DFT results

AgSeO3 in P21/m; r2SCAN; cell volume per atom: 12 A^3/atom
Sn2Ti3N5 in C2/m, #12, -3% biaxial strain in the (010) plane; r2SCAN; cell volume per atom: 12 A^3/atom
ZrCo2P2 in I4/mmm; optPBE-vdW; cell volume per atom: 13 A^3/atom
HgCuAgGeTe4 in I-4, #82, +0.8% uniaxial strain along [110]; PET-OMAD-S (machine-learned potential); cell volume per atom: 30 A^3/atom